Calculated properties

Compound	Case	Theory	Remark	Result
clean monoclinic HfO2(001)	ordered monolayer of the carboxylic acid C11H5F17O2 (R-COOH → RCOO* + H*, R = 1H,1H,2H,2H-perfluorodecyl, H* on a surface anion)	BEEF-vdW on rev-vdW-DF2 geometries	this kind of calculation missed its lab check; at one density or more, includes a rearrangement of the surface	most favourable monolayer density in terms of energy per molecule (of 1.9, 2.53 and 3.79) 1.90 molecules/nm²
clean monoclinic WO3(001)	ordered monolayer of the carboxylic acid C13H10O2 (R-COOH → RCOO* + H*, R = biphenyl-4-yl, H* on a surface anion)	optB88-vdW on rev-vdW-DF2 geometries	this kind of calculation missed its lab check; at one density or more, protons moved, so the layer isn't quite the equation's product	preferred areal density based on per-molecule energy (1.84 versus 3.69) 3.69 molecules/nm²
clean TiO2 anatase (101)	ordered monolayer of the sulfonic acid C18H38O3S (R-SO3H → RSO3* + H*, R = octadecyl, H* on a surface anion)	BEEF-vdW on rev-vdW-DF2 geometries	this kind of calculation missed its lab check	most favourable monolayer density in terms of energy per molecule (of 2.58, 3.45 and 5.17) 2.58 molecules/nm²
clean monoclinic ZrO2(-111)	ordered monolayer of the phosphonic acid C12H27O3P (R-PO(OH)2 → RPO3H* + H*, R = dodecyl, H* on a surface anion)	rev-vdW-DF2	this kind of calculation missed its lab check; at one density or more, a proton has passed between the heads, so the equation gives their average form; at one density or more, protons moved, so the layer isn't quite the equation's product	preferred areal density based on per-molecule energy (2.25 versus 4.51) 2.25 molecules/nm²
hydroxylated (0001) surface of α-quartz SiO2 (geminal silanols, 9.7 OH/nm²)	ordered monolayer of the aminosilane C8H21NSi (O-H* + R-SiMe2(NMe2) → O-SiMe2R* + HNMe2, R = butyl)	BEEF-vdW on rev-vdW-DF2 geometries	this kind of calculation missed its lab check	most favourable monolayer density in terms of energy per molecule (of 1.95, 2.44 and 3.25) 1.95 molecules/nm²
bare Mo(110)	ordered monolayer of the carboxylic acid C5H10O2 (R-COOH → RCOO* + ½ H2, R = butyl)	optB88-vdW on rev-vdW-DF2 geometries	this kind of calculation missed its lab check; at one density or more, a carboxylate has bent over, and binds through its carbon too	most favourable monolayer density in terms of energy per molecule (of 3.58, 4.09 and 4.77) 3.58 molecules/nm²
unmodified tungsten (110)	ordered monolayer of the thiol C2H6S (R-SH → RS* + ½ H2, R = ethyl)	BEEF-vdW on rev-vdW-DF2 geometries	this kind of calculation missed its lab check	most favourable monolayer density in terms of energy per molecule (of 3.54, 4.04 and 4.72) 3.54 molecules/nm²
clean α-Al2O3(0001) surface	ordered monolayer of the carboxylic acid C7H6O2 (R-COOH → RCOO* + H*, R = phenyl, H* on a surface anion)	optB88-vdW on rev-vdW-DF2 geometries	this kind of calculation missed its lab check	most favourable monolayer density in terms of energy per molecule (of 2.56, 3.41 and 5.11) 3.41 molecules/nm²